Q: What does r2SCAN give for Hf2TiO6 (hafnium titanium oxide) [Cc]?
A: The enthalpy of formation is -3.60 eV atom⁻¹.

Task: estimate the HSE06 result for GaAs3O6 [P-62c].
Answer: enthalpy of formation -1.35 eV atom⁻¹

Q: What does r²SCAN+rVV10 give for Hg2In4Sn2SeS11 [C2/m]?
A: The enthalpy of formation is -0.58 eV atom⁻¹.

Q: What does r²SCAN+U give for Ca2Cu6FePt7O24 [P-1]?
A: The enthalpy of formation is -1.07 eV atom⁻¹.

Q: What does HSE06+D3 give for LiCu2PSe4 [I-4]?
A: The enthalpy of formation is -0.43 eV atom⁻¹.

Q: What does r²SCAN+rVV10 give for Zn3Sn3As2P4 [I-42d]?
A: The enthalpy of formation is -0.26 eV atom⁻¹.

Q: What does HSE06 give for intermetallic RbAu [P6_3/mmc]?
A: The enthalpy of formation is -0.15 eV atom⁻¹.

Q: What does r2SCAN give for intermetallic ZrMn6AlSn5 [P-6m2]?
A: The enthalpy of formation is -0.17 eV atom⁻¹.

Q: What does r2SCAN give for PtGe2 (platinum germanide) [Cmce]?
A: The enthalpy of formation is -0.29 eV atom⁻¹.

Q: What does r2SCAN give for Ti6In2Al2N3 (titanium indium aluminum nitride) [R-3m]?
A: The enthalpy of formation is -1.14 eV atom⁻¹.

Q: What does r²SCAN+U give for CsCuMo2O8 (cesium copper molybdenum oxide) [P-3]?
A: The enthalpy of formation is -1.73 eV atom⁻¹.

Task: estimate the r2SCAN result for Li2MgSiTe2Se2 [Pc].
Answer: enthalpy of formation -0.94 eV atom⁻¹